Simulation summary

DFT-r2SCAN run on Sr2Au7Ga2 in C2/m, no. 12 finished: Fermi-level DOS projected onto Sr 4d orbitals (per eV per Sr atom) = 0.42, Fermi-level DOS projected onto Au 5d orbitals (per eV per Au atom) = 0.090, Fermi-level DOS projected onto Ga 4s orbitals (per eV per Ga atom) = 0.086, Fermi-level DOS projected onto Ga 4p orbitals (per eV per Ga atom) = 0.69
DFT-r2SCAN run on Ba2PdCuAl6 in R-3m finished: Fermi-level DOS projected onto Ba 5d orbitals (per eV per Ba atom) = 0.32, Fermi-level DOS projected onto Pd 4d orbitals (per eV per Pd atom) = 0.090, Fermi-level DOS projected onto Cu 3d orbitals (per eV per Cu atom) = 0.094, Fermi-level DOS projected onto Al 3p orbitals (per eV per Al atom) = 0.21